Simulation summary

With r2SCAN, we obtain for C on Si's site next to interstitial H in zinc-blende SiGe [F-43m] (an ordered alloy, net spin 1 μB at charge 0 and 0 μB at charge -1, in a metastable form at charge -1) (remark: the same atoms are lower as another defect; such energies were too low in their lab check) a vertical absorption energy for exciting an electron from the defect at charge -1 to the conduction band of 0.28 eV and a vertical luminescence energy for valence-band hole capture, initial defect charge -1 of 0.49 eV.
Calculations on Cl on the Ni site at the Pnma NiSi(010)/bilayer graphene coincidence interface (1.13 nm² per solute atom, 4:21 coincidence of surface unit cells, 12.6° in-plane rotation, strain in graphene of 2.4% and 1%) with r2SCAN+rVV10 (remark: not checked against measurements; an idealized interface, with no sites tried inside the graphene; the solute relaxes over 1 Å off that site) yield a segregation energy at the most stable site, relative to a substitutional site in bulk NiSi (negative = favorable segregation) of -5.73 eV.
With a mean-field microkinetic model on RPBE//rev-vdW-DF2 (worse than guessing on published processes), we obtain for thermal ALD of ZrSi2 on Si-terminated ZrSi2(021) (setting with c < a < b) by sequential exposure to ZrF4, Si2Cl6 and finally H2 (doses: 10 Pa for 2 s then 100 Pa for 10 s then 100 Pa for 10 s, with 5 s purges) (remark: this model missed its lab check; some by-products' volatility is assumed; no growth of ZrSi2; that may be false, as this functional puts deposition too far uphill) a net Si loading per cycle at T = 100 °C of 0.00 atoms/nm², a net Zr loading per cycle at T = 100 °C of 0.00 atoms/nm², a net Si loading per cycle at T = 200 °C of 0.00 atoms/nm², a net Zr loading per cycle at T = 200 °C of 0.00 atoms/nm², a net Si loading per cycle at T = 300 °C of 0.00 atoms/nm² and a net Zr loading per cycle at T = 300 °C of 0.00 atoms/nm².
Calculations on a parallel-plate capacitor of wurtzite-type Al0.67Sc0.33N(0001) with both Pt(111) plates grounded (8 cation planes thick, ordered alloy with zigzag chains of the rarer cation, fcc Pt strained to fit the film, single domain, with 1/3 O added for each outermost cation at its top interface, at the bottom electrode) with TASK on r2SCAN+rVV10 geometries (remark: the same calculation in r2SCAN+rVV10 missed its lab check; an interface reacted; includes any change in the interface's bonding) yield a change in electron Schottky barrier height on polarization reversal (P away from minus toward the electrode) of -0.59 eV.
Calculations on the band of the Si-O stretch of OH bonded to Hf and Si (mixed with the torsion of OH bonded to Si; 2 modes per cell) at the reacting site before the step Hf-O-H* + SiH3(NiPr2) → Hf-O-SiH3* + HNiPr2 (earlier: HfCl4 binds at O-H and loses Cl as HCl, then H2O replaces the grafted group's Cl with OH, releasing HCl (three times)) on hydroxylated (101) face of α-cristobalite SiO2 with 4.9 OH nm⁻² present as single silanols (cell covering 1.6 square nanometres) with rev-vdW-DF2 yield a mean length of the bonds involved in the stretch of 1.682 Å.
Calculations on an O atom (bonded to 4 In; 3.09 Å from the defect) at an O vacancy holding two H (charge +2; as one H on metal and a hydroxyl; the missing O was bonded to 2 In and 2 Zn; nearest metals In at 1.9 Å, Zn at 2.1 Å, Zn at 2.2 Å, In at 2.6 Å and Zn at 3.7 Å) in a-In–Ga–Zn–O with cation ratio In:Ga:Zn = 5:1:3 with r2SCAN (remark: such values missed their lab check; a learned potential made the glass) yield a ¹⁷O NMR quadrupolar coupling parameter C_Q of 2.10 MHz and an EFG asymmetry parameter η of 0.89.
With PBEsol, we obtain for substitutional Cu (Si site) at the (101) twin boundary of NiSi in the MnP structure (GB solute coverage = 0.99 atoms nm⁻²) (remark: not checked against measurements; a lower structure may exist) a segregation energy at the most favourable site relative to the corresponding bulk NiSi site, negative if bound of -0.10 eV.
With r2SCAN+rVV10 with HSE06 band edges, we obtain for molybdenum-site potassium (K_Mo) in rhombohedral molybdenum disulfide (μi = μi(pure element) for every species) (remark: not checked against measurements) a formation energy with the Fermi level at midgap of 7.14 eV and a thermodynamically stable charge state at EF = E_VBM + Eg/2 of -1 e.
With r2SCAN, we obtain for O-site F in amorphous In-Ga mixed oxide ([In]:[Ga] = 2:1) (charge state +1, F⁻ ion bound to Ga (2.14 Å), In (2.17 Å) and In (2.19 Å)) (remark: a learned potential made the glass) a highest harmonic frequency from a partial Hessian of the defect atoms only of 386 1/cm and a net Bader charge of that fluorine atom of -0.81 e.
Calculations on the gas-phase ligand exchange ReF6 + Al(CH3)2Cl → ReClF5 + Al(CH3)2F with ωB97X-D3(BJ) yield a ΔS_rxn at 298 K and 1 bar of 11.3 J/(mol K) and a reaction zero-point energy change ΔE_ZPE of 1.1 kJ mol⁻¹.
With r2SCAN + harmonic transition-state theory, we obtain for F migration by the interstitial mechanism in Ti2AlN [P63/mmc] (in the fastest direction, within the (001) plane, under 1 bar of F2, as if the solution stayed dilute and no compound formed) (remark: not checked against measurements; one saddle of the network is mostly a move of host atoms, with an assumed prefactor; beyond the dilute limit, so only a formal value) a base-10 logarithm of the permeability in atoms per meter per second at 100 °C of 37.8, a base-10 logarithm of the permeability in atoms per meter per second at 400 °C of 29.1 and a base-10 logarithm of the permeability in atoms per meter per second at 800 °C of 25.1.
Calculations on an ordered monolayer of the phosphonic acid C6H7O3P (R-PO(OH)2 → RPO3H* + H*, R = phenyl, H* on a surface anion) on bare rutile SnO2(110) (4.66 molecules per nm², 2 per cell) with rev-vdW-DF2 (remark: not checked against measurements; sensitive to the slab's thickness; not every molecule is bonded to the surface; protons moved, so the layer isn't quite the equation's product) yield a reaction energy per molecule relative to the uncoated surface and gas-phase molecules (negative = favorable) of -2.74 eV and a grafting energy per unit area from the vapour onto the ungrafted surface (negative = favourable) of -12.8 eV/nm².
With r2SCAN+rVV10 on rescaled rev-vdW-DF2 geometries, we obtain for B migration (outward) at ScSi(010) (Sc termination) (axis convention c < a < b, Γ_B = 1.7 nm⁻², subsurface (0–2.15 Å) to surface, between the most stable sites) (remark: not checked against measurements; run without spin, though it may be magnetic; metastable, as a structure with a displaced host atom lies over 1 eV lower) an overall barrier height excluding zero-point energy of 0.48 eV.
With transition-state theory on CCSD(T)//PBE0-D3(BJ), we obtain for the gas-phase reaction TaCl4(NMe2) → TaHCl4 + MeN=CH2 (remark: not checked against measurements; the saddle lies below the separated products) a log10 of the first-order rate coefficient at the high-pressure limit, in s⁻¹, at 400 °C of -1.1.
With optB88-vdW//rev-vdW-DF2, we obtain for c-[CCH2CH2CHCCH2CHCH]* + O* → c-[CCH2CHCHCCH2CHCH]* + OH* on Rh(100) (remark: the same calculation in rev-vdW-DF2 missed its lab check) an activation barrier from reactants adsorbed at infinite separation of 1.15 eV.
With transition-state theory on PBEsol, we obtain for a single Co adatom on Cu(100) with a quarter monolayer of O (remark: not checked against measurements; the search for paths was incomplete; a saddle lies slightly off the traced path; the added element's arrangement is assumed; the prefactor is assumed, and may be tenfold off) an adatom hop rate per path along the easy diffusion direction at 25 °C of 3.3e-11 s⁻¹, an adatom hop rate per path along the easy diffusion direction at 100 °C of 2e-06 s⁻¹, an adatom hop rate per path along the easy diffusion direction at 250 °C of 0.59 s⁻¹ and an adatom hop rate per path along the easy diffusion direction at 400 °C of 690 s⁻¹.